Computed values

Compound; Theory; dTS(C-H), breaking bond [Å]; Magnitude of the imaginary frequency at the transition state in the rigid-slab approximation [cm⁻¹]; Total net Bader charge of the adsorbed species in the TS geometry [e]; ZPE correction to the forward barrier [eV]
*CH₃C(CH₂)OH → *CH₃C(CH)OH + *H on the Al/Ru-terminated RuAl(110) facet; rev-vdW-DF2; 1.53; 778; -0.79; -0.12